{"compound": "gaseous [Lu(NMe2)3]2", "method": "PBE0-D3(BJ)", "shortest center-to-ligand Lu-N distance [Å]": 2.110, "longest center-to-ligand Lu-N distance [Å]": 2.322, "partial charge on the central Lu from IAO population analysis [e]": 1.16, "QTAIM charge on the central Lu [e]": 2.06, "r(M···M) between the two central atoms [Å]": 3.380}